Within r2SCAN+rVV10, the etch step *MoOF3 + *F → MoOF4(g) (the Mo is an adatom, and takes F from the terrace) on Mo(110) with 3.6×10¹⁴ F/cm² on its terrace (1.12 nm² surface cell) (remark: other bonds change too; the saddle may be that of another motion) is found to have a Mo-F separation at the saddle point (bond formed in the reaction) of 1.88 angstrom, a Mo-F interatomic distance at the saddle point, shorter of two bonds the reaction breaks of 3.63 angstrom, a Mo-F distance at the transition state, a bond that the reaction breaks, longer of two of 4.99 angstrom and a lower bound on the barrier's imaginary frequency along the reaction coordinate at the transition state of 35 cm⁻¹.